DFT results

LaCuPb (P63mc) (+0.75% biaxial strain in the (10-10) plane) was studied in PBEsol, where its near-Fermi-level density of states (DOS, window half-width ≈ 0.2 eV) equals 0.200 states/eV per atom, its energy relative to the unstrained structure equals 0.991 meV per atom and its ⟨σ∥⟩ (tension positive) equals 0.842 GPa. Within PET-OMat-S (machine-learned potential), CN2TaW2 (#156) is found to have a bulk modulus K of 351 GPa. BaBiCuSeTe2 (#36) was studied in PBEsol, where its formation enthalpy equals -0.74 eV/atom. Within PBEsol, AlO3Si (#162) (-2% strain applied along the [1-100] axis) is found to have a conduction-band effective mass of 1.14 mₑ. RuIr6Ni (P4/mmm) was studied in SevenNet-0 (machine-learned potential), where its lowest zone-center optical phonon frequency (negative if imaginary) equals 37.35 cm⁻¹. Within SevenNet-0 (machine-learned potential), K2SSe3SrZn2 (#2) is found to have a formation enthalpy of -1.22 eV/atom. barium hexafluoronickelate(IV) (#166) (+4.5% (0001) biaxial strain, out-of-plane dimension fixed) was studied in AM05 (remark: doubtful), where its hole effective mass (harmonic mean over directions) equals 6.356 mₑ. Within PBEsol, Ce2AsCl2I (P4mm) (+1% uniaxial strain along [001]) is found to have a V/N of 24.9 Å³/atom. Within r2SCAN, GaInP2 (#156) is found to have a D_calc of 4.461 g/cm^3, a mean NN distance of 2.413 Å, a lattice parameter a of 4.000 Å, a cell length c of 6.620 Å and a mean bond length between the P site and its 4 nearest neighbours of 2.462 Å. BaBi2O4 (Fd-3m) was studied in r2SCAN, where its conduction-band effective mass equals 0.42 mₑ. Ba3Ge2Si2 (Immm) (+2.25% biaxial strain in the (001) plane, other dimensions held) was studied in r2SCAN (remark: doubtful), where its energy relative to the unstrained structure equals 8.518 meV per atom. Nb4Ta5 (#69) (-1.5% strain applied along the [010] axis) was studied in HSE06, where its near-Fermi-level density of states (DOS, window half-width ≈ 0.2 eV) equals 1.053 states/eV per atom, its energy relative to the unstrained structure equals 2.339 meV per atom and its uniaxial stress (+ tensile, − compressive) equals -2.634 GPa. Within LDA, Al12Mn (#204) (at 10 gigapascals) is found to have a near-Fermi-level density of states (DOS, window half-width ≈ 0.4 eV) of 0.260 states/eV per atom. Zr2NbGe2 (P4/mbm) was studied in PBEsol, where its C33 equals 231.7 GPa, its C44 equals 116.7 GPa, its VRH Poisson's ratio equals 0.233, its speed of sound (longitudinal, polycrystalline) equals 6.095 km/s, its S-wave velocity of the polycrystalline material equals 3.595 km/s and its Debye temperature from elastic constants equals 452.3 K. Within HSE06, Cu3Ga3S5Se (#157) is found to have a computed lowest direct band-gap energy E_dir of 1.625 eV. Ag2GeHgSSe3 (#8) was studied in HSE06, where its computed band gap Eg equals 0.73 eV.